First-principles data

DFT-r2SCAN gives La2Fe3Ga14 (I4mm) a D$_{calc}$ of 6.88 g/cm^3, a signed distance to the hull of all other phases (positive above) of 4 meV/atom, a cohesive energy (E$_{coh}$) of 3.59 eV per atom and a DOS at E$_{F}$ of 0.32 per eV per atom.